DFT results

formula	space group	system	functional	mean in-plane tensile surface stress [N/m]
(101)-oriented La2N3Rh surface	No. 71	outermost layer La, subsurface N	r²SCAN	1.2
Ta4Nb5In	P4/mmm	(101) surface, ending in TaNb over TaNb and NbIn	r²SCAN	1.6
(0001)-oriented AlGaN2V4 surface	No. 187	outermost layer a half layer of Ga, subsurface V	r²SCAN	1.3
(10-10)-oriented Li2Pt surface	No. 191	outermost layer Li, subsurface Pt	r²SCAN	1.5